amorphous oxide of Ga and Zn in the atomic ratio 5:1, O atom (neighbours Ga at 1.84 Å (which has 4 O), Ga at 1.85 Å (4 O), Ga at 1.92 Å (5 O); 3.8 Å from the defect) at interstitial H (charge -1; as H on metal; nearest metals Ga at 1.6 Å, Ga at 2.6 Å, Ga at 2.7 Å, Ga at 2.8 Å and Zn at 2.9 Å) by HSE06 ΔSCF on r2SCAN geometries (remark: not checked against measurements; a learned potential made the glass; usually not the lowest form at this charge; without the cell's charged background, about 0.2 eV higher per unit of positive charge) => core-level O 1s binding-energy shift (relative to its element's mean in the defect-free film) 0.83 eV
a-Al₂O₃/a-InGa₃Zn₂O₈ stack, O atom (bonded to 2 Al at 1.76 to 1.78 Å and 1 Ga at 1.85 Å; 2.0 Å from the defect's centre; 0.5 Å into the amorphous Al2O3 from the interface) at an O vacancy (charge +2; 1.9 Å into the amorphous Al2O3 from the interface) in a stack by HSE06 ΔSCF (remark: atoms' shifts narrowly missed their lab check; one small model of the interface) => core-level O 1s binding-energy shift (relative to the same atom without the defect) 1.02 eV
SiO₂ on (001)-oriented Si, O atom (bonded to 2 Si at 1.59 to 1.66 Å with an angle of 152°; 3.5 Å from the defect's centre; 0.7 Å into the Si from the interface) at P on Si's site with added H (charge +2; 2.7 Å into the Si from the interface) in a stack by PBEsol ΔSCF on HSE06 geometries (remark: atoms' shifts narrowly missed their lab check; one small model of the interface; includes this model's interface dipole) => core-level O 1s binding-energy shift (relative to the mean line inside the amorphous SiO2 without the defect) -0.16 eV, initial-state part of the O 1s shift (relative to the mean line inside the amorphous SiO2 without the defect) 1.27 eV, final-state (screening) part of the O 1s shift (relative to the mean line inside the amorphous SiO2 without the defect) -1.43 eV
pristine molybdenum (110) substrate, O atom (bonded to N, and to Mo of the surface) of intact adsorbed Co(CO)3(NO), adsorbed at a surface density of 0.89 × 10¹⁴ per cm² by RPBE ΔSCF on r2SCAN+rVV10 geometries (remark: not checked against measurements) => core-level O 1s binding-energy shift (relative to O bonded to N in gaseous Co(CO)3(NO), after adding the adsorbate-free surface's work function) -5.07 eV
amorphous oxide of In and Zn in the atomic ratio 1:5, O atom (neighbours Zn at 1.99 Å (which has 5 O), Zn at 2.00 Å (4 O), Zn at 2.01 Å (4 O), Zn at 2.03 Å (4 O)), pristine, quenched model 3 by LAK ΔSCF on r2SCAN geometries (remark: not checked against measurements; a learned potential made the glass) => core-level O 1s binding-energy shift (relative to its element's mean in the defect-free film) 0.15 eV
o-Hf₀.₅Zr₀.₅O₂(100)/a-SiO₂ heterostructure, O atom (bonded to 2 Zr at 2.12 to 2.29 Å and 2 Hf at 2.16 to 2.18 Å; 2.5 Å from the defect's centre; 5.2 Å into the orthorhombic Hf0.5Zr0.5O2 from the interface) at an O vacancy (charge 0; 4.5 Å into the orthorhombic Hf0.5Zr0.5O2 from the interface) in a stack by r2SCAN ΔSCF on HSE06 geometries (remark: atoms' shifts narrowly missed their lab check; one small model of the interface; the alloy is an ordered stand-in) => core-level O 1s binding-energy shift (relative to the mean line inside the orthorhombic Hf0.5Zr0.5O2 without the defect) 0.38 eV
rhombohedral LaAlO₃, Hᵢ-Hᵢ complex, charge 0, atom: O with 2 Al at 1.91 Å and 4 La at 2.45 to 3.10 Å, 2.1 Å from the defect by r2SCAN ΔSCF (remark: such values missed their lab check) => core-level O 1s binding-energy shift (relative to the perfect crystal) -0.22 eV, initial-state part of the O 1s shift (relative to the perfect crystal) -0.17 eV, final-state (screening) part of the O 1s shift (relative to the perfect crystal) -0.05 eV
amorphous oxide of Ga and Zn in the atomic ratio 1:2, O atom (neighbours Ga at 1.86 Å (which has 4 O), Zn at 1.93 Å (4 O), Zn at 1.95 Å (4 O)), pristine, quenched model 4 by r2SCAN ΔSCF (remark: not checked against measurements; a learned potential made the glass) => core-level O 1s binding-energy shift (relative to its element's mean in the defect-free film) -0.16 eV
MgO, Li_Mg, charge -1, atom: O with 5 Mg at 2.04 to 2.07 Å and 1 Li at 2.16 Å, 2.2 Å from the defect by PBEsol ΔSCF on r2SCAN geometries (remark: such values missed their lab check) => core-level O 1s binding-energy shift (relative to the perfect crystal) -0.73 eV
amorphous Al2O3 on amorphous SiO2, O atom (bonded to 3 Al at 1.74 to 1.95 Å; 2.7 Å from the defect's centre; 3.2 Å into the amorphous Al2O3 from the interface) at an O vacancy with added 2 H (charge 0; 0.8 Å into the amorphous Al2O3 from the interface) in a stack by r2SCAN ΔSCF on HSE06 geometries (remark: atoms' shifts narrowly missed their lab check; one small model of the interface) => core-level O 1s binding-energy shift (relative to the same atom without the defect) 0.23 eV
amorphous In-Ga oxide (In:Ga = 2:1), O atom (neighbours In at 2.11 Å (which has 6 O), In at 2.13 Å (5 O), In at 2.23 Å (5 O), In at 2.25 Å (6 O)), defect-free, quenched sample 5 by LAK ΔSCF on r2SCAN geometries (remark: not checked against measurements; a learned potential made the glass) => core-level O 1s binding-energy shift (relative to its element's mean in the defect-free film) -0.02 eV
amorphous In-Ga-Zn oxide (In:Ga:Zn = 4:1:1), O atom (neighbours Ga at 1.86 Å (which has 4 O), Zn at 1.96 Å (4 O), In at 2.07 Å (5 O)), defect-free, quenched sample 7 by HSE06 ΔSCF on r2SCAN geometries (remark: not checked against measurements; a learned potential made the glass) => core-level O 1s binding-energy shift (relative to its element's mean in the defect-free film) 0.36 eV